DFT results

bare NiAl(110), Si atom (bonded to H and N, and to 2 Ni of the surface) of intact adsorbed SiH3(NiPr2), coverage 1.08 per nm² by RPBE ΔSCF on r2SCAN+rVV10 geometries (remark: its lab check passed, but had no case like this; partly dissociated, with a bond stretched by over 18%) → Si 2p3/2 core-electron binding energy (CEBE) from EF on a scale anchored to one measured line 100.46 eV
clean Si(100)-p(2×2) with buckled dimers, surface Si atom (bonded to 3 Si, and to Br of the adsorbate; 0.2 Å below the adsorbate-free surface's top heavy atom) beside reacted TiBr4 (split into Br3Ti (on Si) and Br (on Si)), coverage = 0.85/nm2 by HSE06 ΔSCF on r2SCAN+rVV10 geometries (remark: its lab check passed, but had no case like this; other products may be lower) → binding energy Eb of the silicon 2p3/2 level with respect to the vacuum level of the surface without adsorbates (calibrated to one measured line) 104.86 eV, Si 2p3/2 core-level shift with respect to the substrate line 0.57 eV
α-quartz SiO2(0001) with 9.7 geminal silanols per nm², surface Si atom (bonded to 4 O; 1.0 Å below the surface's top heavy atom; one of 7 alike) by r2SCAN ΔSCF on r2SCAN+rVV10 geometries (remark: its lab check passed, but had no case like this) → Si 2p3/2 XPS binding energy on the vacuum scale with single-line experimental calibration 108.69 eV, Si 2p3/2 core-level shift with respect to the substrate line 0.00 eV, Si 2p3/2 BE shift from the substrate line (initial-state part only) -0.21 eV, relaxation contribution to the Si 2p3/2 chemical shift with respect to the substrate peak 0.21 eV
bare Cu(100), Si atom (in C3H9Si; bonded to 3 C, and to 2 Cu of the surface) of the adsorbed product of the step SiMe3(NMe2) → SiMe3* + NMe2*, coverage 0.99 per nm² by RPBE ΔSCF on r2SCAN+rVV10 geometries (remark: its lab check passed, but had no case like this; the product may have lower forms) → Si 2p3/2 core-electron binding energy (CEBE) from EF on a scale anchored to one measured line 99.65 eV
hydroxylated α-Al2O3(0001), with 15.3 bridging OH per nm², Si atom (in C4H13N2Si; bonded to H and 2 N, and to O of the surface) of the adsorbed product of the step O-H* + SiH(NMe2)3 → O-SiH(NMe2)2* + HNMe2, coverage 0.73 per nm² by HSE06 ΔSCF on r2SCAN+rVV10 geometries (remark: its lab check passed, but had no case like this; the product may have lower forms) → binding energy Eb of the silicon 2p3/2 level with respect to the vacuum level of the surface without adsorbates (calibrated to one measured line) 105.79 eV
bare (0001)-oriented ruthenium surface, Si atom (in Cl2Si; bonded to 2 Cl, and to 3 Ru of the surface) of reacted Si2Cl6 (split into ClSi (on Ru), 3 × Cl (on Ru) and Cl2Si (on Ru)), coverage = 0.99/nm2 by PBEsol ΔSCF on r2SCAN+rVV10 geometries (remark: its lab check passed, but had no case like this; other products may be lower) → Si 2p3/2 core-electron binding energy (CEBE) from EF on a scale anchored to one measured line 100.65 eV
bare CoSi2(111), ending in a Si-Co-Si trilayer, surface Si atom (bonded to 2 Co and 2 Si, and to S of the adsorbate; level with the adsorbate-free surface's top heavy atom; one of 2 alike) beside adsorbed atomic S, coverage 0.91 per nm² by PBEsol ΔSCF on r2SCAN+rVV10 geometries (remark: its lab check passed, but had no case like this; a bond of the surface opens) → Si 2p3/2 core-electron binding energy (CEBE) from EF on a scale anchored to one measured line 99.45 eV, Si 2p3/2 core-level shift with respect to the substrate line -0.12 eV
bare (110)-oriented molybdenum surface, Si atom (bonded to 4 O, and to Mo of the surface) of intact adsorbed Si(OEt)4, coverage = 0.89/nm2 by PBEsol ΔSCF on r2SCAN+rVV10 geometries (remark: its lab check passed, but had no case like this; partly dissociated, with a bond stretched by over 18%) → Si 2p3/2 core-electron binding energy (CEBE) from EF on a scale anchored to one measured line 101.49 eV
Ir(111), with a quarter layer of O in fcc hollows (2×2), Si atom (bonded to H and 3 C) of intact adsorbed SiHMe3, coverage 0.98 per nm² by RPBE ΔSCF on r2SCAN+rVV10 geometries (remark: its lab check passed, but had no case like this; at best metastable, as a reacted form is lower) → Si 2p3/2 core-electron binding energy (CEBE) from EF on a scale anchored to one measured line 100.08 eV
gaseous dimethylsilane (SiH2Me2), Si atom (bonded to 2 H and 2 C), isolated molecule by r2SCAN ΔSCF on r2SCAN+rVV10 geometries → Si 2p3/2 XPS binding energy on the vacuum scale with single-line experimental calibration 106.28 eV, Si 2p3/2 XPS peak shift in binding energy, referenced to Si with 4 bonded H neighbours in SiH4 vapour -0.82 eV, initial-state contribution to the silicon 2p3/2 chemical shift from silicon with 4 bonded hydrogen neighbours in SiH4 vapour -0.46 eV, electronic relaxation part of the silicon 2p3/2 XPS shift, referenced to Si attached to 4 H in SiH4 vapour -0.36 eV
bare Pnma-NiSi(010) (shortest cell edge along b), Si atom (bonded to 3 H, and to 2 Ni of the surface; one of 2 alike) of intact adsorbed Si2H6, coverage = 0.89/nm2 by PBEsol ΔSCF on r2SCAN+rVV10 geometries (remark: its lab check passed, but had no case like this; the thin slab distorts; the surface is metastable, as it has a lower form; at best metastable, as a reacted form is lower) → Si 2p3/2 core-electron binding energy (CEBE) from EF on a scale anchored to one measured line 99.93 eV, Si 2p3/2 core-level shift with respect to the substrate line 0.17 eV
bare, unpassivated (001) surface of the C54 polymorph of TiSi2, surface Si atom (bonded to 2 Si and 4 Ti, and to C of the adsorbate; level with the adsorbate-free surface's top heavy atom) beside intact adsorbed pyridine, coverage = 0.64/nm2 by RPBE ΔSCF on r2SCAN+rVV10 geometries (remark: its lab check passed, but had no case like this; the thin slab distorts; the surface is metastable, as it has a lower form) → Si 2p3/2 core-electron binding energy (CEBE) from EF on a scale anchored to one measured line 99.35 eV, Si 2p3/2 core-level shift with respect to the substrate line 0.27 eV